gas-phase reaction Ir(MeCp)(CO)2 → Ir(MeCp)(CO) + CO by PBE0-D3(BJ) -> Ir-C distance to the leaving ligand in the reactant 1.843 Å, total Wiberg-Mayer bond order to the leaving ligand 1.13, relaxed force constant of the bond that breaks 439 N/m, Bader charge on the leaving ligand in the reactant -0.19 e, electronic dissociation energy to unrelaxed fragments 324 kJ/mol